Formula & Space group & Case & Method & Electron affinity (EA) [eV] \\
\hline
rhombohedral ordered K$_{0.5}$Na$_{0.5}$HgBr$_{3}$(11$\bar{2}$0) surface & R$\bar{3}$ & 14.2 Å thin film & r2SCAN & 4.06 \\